Calculations on V4AuAlB2 in P-6m2 with r2SCAN yield a volumetric mass density of 7.377 g/cm³, a mean nearest-neighbour distance of 2.239 Å, a unit cell dimension a of 2.962 Å, a c of 13.31 Å and a mean distance between the boron site and the 6 closest atoms of 2.067 Å.

With r2SCAN, we obtain for Rh7Al in Fm-3m (-2.25% biaxial strain in the (001) plane) a volumetric mass density of 11.59 g/cm³, a mean nearest-neighbour distance of 2.625 Å, a minimum first-shell distance around Rh of 2.625 Å, a longest Rh–X distance (X = first-shell neighbor) of 2.686 Å and an out-of-plane strain ε⊥ for the (001) orientation of 2.258 %.

Calculations on BaCdZnBi2 in Cmc2_1 with r2SCAN yield a volumetric mass density of 7.615 g/cm³, a mean nearest-neighbour distance of 3.004 Å, a unit cell dimension a of 4.592 Å, a b of 19.24 Å, a c of 7.238 Å and a mean distance between the cadmium site and the 7 closest atoms of 3.233 Å.

With r2SCAN, we obtain for ordered ZnGeP0.5As1.5 in Fmm2 a volumetric mass density of 5.057 g/cm³ and a mean nearest-neighbour distance of 2.378 Å.

With r2SCAN, we obtain for LaSb2O4Cl in P4/mmm a volumetric mass density of 6.009 g/cm³, a mean nearest-neighbour distance of 2.356 Å, a unit cell dimension a of 3.850 Å, a c of 8.985 Å and a mean distance between the lanthanum site and the 8 closest atoms of 2.474 Å.

Calculations on Sc2FeIr in P4/mmm with PBEsol yield a volumetric mass density of 9.034 g/cm³, a mean nearest-neighbour distance of 2.722 Å, a unit cell dimension a of 4.457 Å, a c of 3.127 Å and a mean distance between the scandium site and the 8 closest atoms of 2.722 Å.

With PBEsol, we obtain for Sc6HfGeN in F-43m a volumetric mass density of 5.081 g/cm³, a mean nearest-neighbour distance of 2.381 Å, a unit cell dimension a of 8.876 Å and a mean distance between the hafnium site and the 12 closest atoms of 3.139 Å.

With PBEsol, we obtain for Co4Ag3 in R-3m a volumetric mass density of 10.02 g/cm³, a mean nearest-neighbour distance of 2.491 Å, a unit cell dimension a of 2.654 Å, a c of 45.62 Å and a mean distance between the silver site and the 12 closest atoms of 2.729 Å.

Calculations on CuTa4W5 in P4/mmm with r2SCAN yield a volumetric mass density of 17.43 g/cm³, a mean nearest-neighbour distance of 2.751 Å, a unit cell dimension a of 3.239 Å, a c of 15.49 Å and a mean distance between the copper site and the 8 closest atoms of 2.655 Å.

Calculations on TiAu4 in Pnma with r2SCAN yield a volumetric mass density of 16.33 g/cm³, a mean nearest-neighbour distance of 2.784 Å, a unit cell dimension a of 4.981 Å, a b of 4.816 Å, a c of 14.17 Å and a shortest interatomic distance involving Au of 2.762 Å.

Calculations on VS in P6_3mc with r2SCAN yield a volumetric mass density of 3.356 g/cm³, a mean nearest-neighbour distance of 2.366 Å, a unit cell dimension a of 3.797 Å, a c of 6.578 Å and a shortest interatomic distance involving V of 2.366 Å. When VS (phase not stated) is measured, the density is 4.89 g/cm³ (specific gravity).

With r2SCAN, we obtain for PtAs in P6_3/mmc a volumetric mass density of 12.60 g/cm³, a mean nearest-neighbour distance of 2.623 Å, a unit cell dimension a of 3.877 Å, a c of 5.466 Å and a mean distance between the arsenic site and the 6 closest atoms of 2.623 Å.